formula  theory  result
methyl silyl ether Me(tert-Bu)2Si–OMe at 350 °C  B3LYP-D3(BJ)  transition state energy ETS on the oxide surface 1.13 eV; surface reaction energy on oxide -0.45 eV
CH3B(Cl)CF3 at T = 100 °C  B3LYP-D3(BJ)  transition state energy ETS on the oxide surface 0.09 eV; surface reaction energy on oxide -0.64 eV
GeHMe2(N1CCCC1), 250 °C  Ours   (PBE-D3)  transition state energy ETS on the oxide surface -0.10 eV; surface reaction energy on oxide -0.41 eV; log₁₀ of the selectivity S for oxide 7.58; log10 of the fractional coverage of the slower surface -7.05
BMe(C(F)F)Cl, 100 °C  B3LYP-D3(BJ)  transition state energy ETS on the oxide surface 0.12 eV; surface reaction energy on oxide -0.57 eV
SiMe(tBu)(NMe2)2, 200 °C  Ours   (PBE-D3)  transition state energy ETS on the oxide surface 0.44 eV; surface reaction energy on oxide -0.80 eV; log₁₀ of the selectivity S for oxide 8.67
SiMe3(OMe), 350 °C  PySCF (B3LYP, small basis)  transition state energy ETS on the oxide surface 1.15 eV; surface reaction energy on oxide -0.22 eV; log₁₀ of the selectivity S for oxide 3.25; log10 of the fractional coverage of the slower surface -2.77